First-principles data

compound; symmetry; system; theory; remark; result
ZnLaYAl; F-43m; -; PBEsol; -; lowest optical phonon frequency at Γ (imaginary shown as negative) 106.4 cm^-1
orthorhombic ZrV2C2; Immm; on the lattice of ZrTa2C2; PBEsol; -; "e-ph coupling constant 0.247; electron mean free path λ (300 K) 7.180 nm"
BaPtAl3; I4mm; on the lattice of BaPtSi3; PBEsol; -; density of states within about 0.2 eV of the Fermi energy 0.620 states/eV per atom
triclinic In2IClBr4; P1; -; LDA; doubtful; CBM effective mass 0.31 m_0